DFT results

Compound, System, Theory, Mo–O distance (bond formed in the reaction) [Å], Mayer bond order (MBO) of the Mo–O bond created during the reaction, Internuclear distance R(H–H) of the bond created by the reaction [Å], MBO(H–H) for the bond made in the reaction, H–O distance (bond formed in the reaction) [Å], Mayer bond order (MBO) of the H–O bond created during the reaction
reactant complex of the gas-phase reaction MoH2Cp2 + HOSiH2OSiH2OH → MoH(OSiH2OSiH2OH)Cp2 + H2, singlet; path: direct proton transfer from the second OH; second reactant: a molecular model of a pair of neighbouring silanols; surface modeled: silica, ωB97X-D3(BJ), 3.66, 0.00, 1.91, 0.04, 4.14, 0.00